Simulation summary

Within CCSD(T)//PBE0-D3(BJ), the gas-phase reaction GaH2(iBu) → GaH + isobutane (remark: not checked against measurements) is found to have a reaction enthalpy at 298 K of 41.0 kJ/mol.
Within r2SCAN-D4//PBE0-D3(BJ), the gas-phase reaction TiCp2(OtBu)2 → TiCp2(OH)(OtBu) + Me2C=CH2 (remark: not checked against measurements) is found to have a reaction enthalpy at 298 K of 60.6 kJ/mol.